Calculated properties

Calculations on an In atom (bonded to 5 O; 3.10 Å from the defect) at an O vacancy holding two H (charge 0; as two H on metals; the missing O was bonded to 3 In and 1 Zn; nearest metals In at 2.0 Å, In at 2.2 Å, In at 2.3 Å, Zn at 3.1 Å and Ga at 3.6 Å) in amorphous In-Ga-Zn-O (In:Ga:Zn = 2:1:1) with HSE06 on r2SCAN geometries (remark: such values missed their lab check, which had only other elements; a learned potential made the glass; the sign means little, as η is near 1) yield a nuclear quadrupole interaction constant C_Q(¹¹⁵In) of -177 MHz. Calculations on the aqueous conversion of [In(C3H4N2)(OH)(H2O)4]²⁺ (octahedral, singlet, ligand bound by 1 ring N, protonated at ring N) to [In(C3H4N2)(OH)(H2O)5]²⁺ (pentagonal bipyramidal, singlet, ligand bound by 1 ring N, protonated at ring N) (balanced by liquid water; ligand, in any protonation state: pyrazole) with PBE0-D3(BJ)/SMD//B3LYP-D4 with no outer waters (remark: not checked against measurements) yield a standard Gibbs energy difference (products − reactants) at 25 °C of 21.6 kJ/mol. With RPBE//r2SCAN+rVV10, we obtain for the removal of one surface atom as CuCl(g) on Cu(100) + 15.8 Cl/nm² (adsorbed on the bare surface) (1.01 nm² cell) (remark: not checked against measurements; a rebuilt layer, which a real surface needn't reach; an upper bound) a minimum removal energy over the sites sampled, any ligands coming from the surface of 1.69 eV. Calculations on Mo(C2H4)F5* on Mo(110) with RPBE//rev-vdW-DF2 (remark: the same calculation in rev-vdW-DF2 missed its lab check; some starts fell apart, so it may be short-lived) yield a formation energy referenced to solid Mo and gas-phase CH4, HF and H2 of -0.29 eV. With transition-state theory on r2SCAN-D4//ωB97M-V, we obtain for the gas-phase reaction NbEt5 → NbHEt4 + C2H4 (remark: not checked against measurements) a log10 of the high-pressure-limit rate constant in s⁻¹ at 200 °C of 0.2, a log10 of the high-pressure-limit rate constant in s⁻¹ at 300 °C of 2.4 and a log10 of the high-pressure-limit rate constant in s⁻¹ at 400 °C of 3.9. Calculations on a B_Hf center in monoclinic hafnium oxide (net spin 2 μB at charge +1 and 1 μB at charge 0) with HSE06 (remark: it has rearranged away from the named sites; the same atoms are lower as another defect; the host itself traps this carrier about as well) yield an E(1+/0) - E_VBM of 0.46 eV and an E_CBM - E(1+/0) of 5.26 eV. With ωB97X-D3(BJ), we obtain for gaseous MoF2(OH)⁺ (triplet, cation of: difluoro(hydroxo)molybdenum) a Mo partial atomic charge (Hirshfeld) of 1.23 e, a minimum Hirshfeld charge on a single F atom of -0.15 e, a most positive Hirshfeld charge on a single F atom of -0.14 e, a Hirshfeld partial charge of the OH fragment of 0.07 e, a Hirshfeld Nα − Nβ for the Mo atom of 1.84 and a lowest Hirshfeld atomic spin density among the F atoms of 0.07. With rev-vdW-DF2, we obtain for Ni(CH2CHCH2)Cp adsorbed on Al/Ni-terminated NiAl(110) precovered with 0.6 Ni(Cp) per nm² (1.64 nm² cell) (remark: this method missed its lab check on clean surfaces) a formation energy (against Ni(CH2CHCH2)Cp(g)) of -0.72 eV. With scalar-relativistic r2SCAN, we obtain for a two-atom system of uncharged Ne and Xe in free space (lowest electronic state found, spin-unrestricted) a number of excess majority-spin electrons at a distance of 0.5 Å of 2, a number of excess majority-spin electrons at a distance of 0.6 Å of 0.00, a number of excess majority-spin electrons at a distance of 0.7 Å of 0.00, a number of excess majority-spin electrons at a distance of 0.8 Å of 0.00, a number of excess majority-spin electrons at a distance of 0.9 Å of 0.00 and a number of excess majority-spin electrons at a distance of 1 Å of 0.00. With LAK on r2SCAN geometries, we obtain for an O atom (bonded to 1 In and 2 Ga at 1.86 to 2.12 Å) in a-InGaZnO4 (low density, 5.24 g/cc) (defect-free, quenched sample 5) (remark: such values missed their lab check; a learned potential made the glass) a ¹⁷O quadrupole coupling constant (C_Q) of 4.95 MHz. With PBE0-D3(BJ)//ωB97X-D3(BJ), we obtain for e + (SiH3)2O → SiH3O + SiH3+ + 2e (dissociative ionization, gas phase) (remark: not checked against measurements) a thermochemical threshold at 0 K of 13.43 eV. Calculations on a C atom (in C9H10O2Ru; bonded to 3 H and C) of reacted RuCpEt(CO)2 (inserted into a surface Si-N bond) on amorphous Si3N4 with 4.3 NH2 and 4.3 NH per nm² (coverage 0.86 per nm²) with PBEsol ΔSCF on r2SCAN+rVV10 geometries (remark: not checked against measurements; one small patch, and a learned potential made the glass; the surface is metastable, as it has a lower form; other products may be lower) yield a core-level C 1s binding-energy shift (relative to C bonded to 3 H and C in gaseous RuCpEt(CO)2) of -1.85 eV.